Computed values

PBE0@PBE gives ordered Mg₀.₅Cd₀.₅S in P-4m2 a calculated band gap Eg of 3.86 eV. r2SCAN gives ordered K₀.₂₅Na₀.₇₅I in Pm-3m a conduction-band effective mass of 0.30 m₀.